indium monoselenide (0001) (P63/mmc)/lithium phosphide (0001) (P63/mmc) heterostructure by r²SCAN+rVV10 with HSE06 band edges => valence band offset E_v(InSe) − E_v(Li3P) -0.93 eV, conduction band offset E_c(InSe) − E_c(Li3P) -1.10 eV
SrHg(110) (Pm-3m) on top of indium fluoride (01-12) (R-3c) by r²SCAN+rVV10 with HSE06 band edges (remark: this method failed a lab check: a barrier's change between two metals on one substrate) => n-type Schottky barrier height 0.05 eV, p-type Schottky barrier height 6.39 eV
Y2BiO2(103) (I4/mmm) on top of ruthenium aluminide (100) (Pm-3m) by r²SCAN+rVV10 => work of separation W_sep 2.70 J/m², shortest nearest-neighbor distance across the interface 2.06 Å, Φ(Y2BiO2) − Φ(RuAl) -0.91 eV
junction between Hg0.1875Zn0.8125S0.75Te0.25 and gallium arsenide on GaAs(110) by HSE06 + spin-orbit coupling => valence band offset E_v(Hg0.1875Zn0.8125S0.75Te0.25) − E_v(GaAs) -0.663 eV, calculated band gap E_g of Hg0.1875Zn0.8125S0.75Te0.25 1.710 eV, calculated band gap E_g of GaAs 1.304 eV